Calculated properties

zirconium nickel zinc germanide (Zr₂Ni₂ZnGe) (space group Amm2) (uniaxially strained by +2% along [010]) was studied in PBEsol, where its magnetization M equals 0.00 μB per atom.

AgAuCl2 (space group R-3m) was studied in PBEsol, where its ΔEf equals -0.09 eV atom⁻¹.

tetragonal perovskite PbTiO₃ was studied in GW (G0W0@PBE), where its calculated band gap equals 3.60 eV.

cubic perovskite BiAlO3 (space group Pm-3m) was studied in GW (G0W0@PBE), where its calculated band gap equals 2.16 eV.

InGaZnO4 (space group R3m) (+0.8% biaxial strain in the (0001) plane) was studied in PBE (remark: doubtful), where its mh* (harmonic average over directions) equals 0.996 m₀.

Within GFN1-xTB (tight binding), a free-standing 2D crystal of C (biaxially strained in plane by -3%) is found to have a strain energy Es of 77.08 meV per atom and an average in-plane stress (tensile positive) of -16.93 N/m.

Within PET-OMat-S (machine-learned potential), intermetallic AgAu₂ (space group Immm) ((001)-plane biaxial strain: -3%) (remark: without LO-TO splitting) is found to have a maximum zone-center phonon frequency (no LO-TO splitting) of 137 cm⁻¹.

Within PET-OMat-S (machine-learned potential), Cu2Co3Ni3 (space group P-4m2) (remark: without LO-TO splitting) is found to have a maximum zone-center phonon frequency (no LO-TO splitting) of 270 cm⁻¹.

Within PBE+D3, cesium selenide (Cs₂Se) (space group P6₃/mmc) is found to have a bulk modulus K of 15 GPa.

GeAs2-type SiP₂ ([010], [001] shear strain component = +3%) was studied in PBE+D3(BJ), where its electron band mass equals 0.30 m₀.

indium aluminum oxide (InAlO₃) (space group R32) (+2.25% [11̄00] uniaxial strain, lateral dimensions fixed) was studied in LDA, where its strain energy Es equals 5.915 meV per atom and its σ (uniaxial, tension positive) equals 7.925 GPa.

Within r²SCAN+rVV10, Sn₃GeSe₄ (space group Pm) is found to have a mh* (harmonic average over directions) of 0.290 m₀.

Within SevenNet-l3i5 (machine-learned potential), VHfCN (space group R3m) is found to have a V/N of 10.5 Å3/atom.

strontium titanium niobium oxide (Sr₂TiNbO₆) (space group P4/mmm) ([110], [001] shear strain component = +1.5%) was studied in PBEsol, where its density of states N(E) averaged over approximately EF ± 0.2 eV equals 0.189 states/eV per atom, its strain energy Es equals 0.753 meV per atom and its τ equals 1.294 GPa.

Within PBE+rVV10L, As₂S₃ (space group C2/m) (with the lattice vectors of As₂Se₃) is found to have a calculated band gap of 0.61 eV. In the lab, unstrained As2S3 (monoclinic, P21/c) shows a band gap of 2.5 eV.

Within PBE, A15 Cr₃Si (remark: doubtful: it includes the strain energy of another functional's geometry) is found to have a ΔEf of -0.32 eV atom⁻¹. As measured, it has a formation enthalpy of -138.1 kJ/mol.

Within MACE-MPA-0 (machine-learned potential), PtNiAu2 (space group P2/m) is found to have a ΔEf of 0.10 eV atom⁻¹.

Within PBE+SOC, a free-standing 2D crystal of TiSTe is found to have a density of states N(E) averaged over approximately EF ± 0.2 eV of 0.410 states/eV per atom.

lanthanum scandium titanium oxide (La₂ScTiO₆) (space group P4/mmm) was studied in SevenNet-l3i5 (machine-learned potential) (remark: without LO-TO splitting), where its maximum zone-center phonon frequency (no LO-TO splitting) equals 662 cm⁻¹.

In₂Al₃P₃As₂ (space group R3m) ((0001)-plane biaxial strain: +2.4%) was studied in GFN1-xTB (tight binding), where its strain energy Es equals 9.900 meV per atom and its mean in-plane stress (negative in compression) equals 2.679 GPa.

Cd₂STe (space group R3m) (uniaxially strained by +1% along [11̄00]) was studied in PET-MAD-S 1.6+D3(BJ) (machine-learned potential), where its strain energy Es equals 0.413 meV per atom and its σ (uniaxial, tension positive) equals 0.430 GPa.

indium gallium aluminum phosphide (InGaAlP₃) (space group P3m1) was studied in PBEsol, where its mh* (harmonic average over directions) equals 0.248 m₀, its modulus of rigidity (Hill average) equals 41.63 GPa, its isotropic Young's modulus in the Voigt–Reuss–Hill (VRH) scheme equals 106.0 GPa, its C11 equals 140.6 GPa and its C12 equals 49.68 GPa.

Within PBE, La2Ru3Fe3Si4 (space group P2/m) (-1.5% uniaxial strain along [010]) is found to have a V/N of 15.9 Å3/atom.

Within SevenNet-l3i5 (machine-learned potential), Sc2MnSe4 (space group Fd-3m) is found to have a V/N of 24.8 Å3/atom.

Within PBEsol, copper gallium sulfide (CuGa₅S₈) (space group P4̄2m) (with the lattice vectors of CuGa₅Se₈) is found to have a calculated band gap of 0.51 eV. Experimentally, CuGa5S8 (amorphous) has a band gap of 2.0 eV (film, spray-pyrolysed).

Within PET-OMat-S (machine-learned potential), BSb (space group P6₃mc) is found to have a V/N of 18.3 Å3/atom.

BaSrRu2O6 (space group Imm2) (+1% biaxial strain in the (001) plane) was studied in PBE, where its a-axis length equals 5.719 Å, its cell length b equals 8.077 Å, its c equals 5.657 Å, its crystal density equals 6.648 g/cc, its mean nearest-neighbor separation equals 2.138 Å and its smallest first-neighbour distance of barium equals 2.652 Å.

Within optB88-vdW, BaSrTi2O6 (space group P4mm) is found to have a mh* (harmonic average over directions) of 1.202 m₀.

perovskite SrVO₃ (FM spin arrangement) was studied in PW91, where its calculated band gap equals 0.00 eV.

3R delafossite YCuO₂ was studied in HSE06, where its calculated min. direct gap equals 4.104 eV.

A free-standing 2D crystal of SnPbSSe (biaxially strained in plane by +1.5%) was studied in LDA (remark: doubtful), where its ionisation energy equals 4.10 eV.

Ta₂CSi (space group Pmmn) (P = 12 GPa) was studied in PBEsol, where its density of states N(E) averaged over approximately EF ± 0.2 eV equals 0.516 states/eV per atom.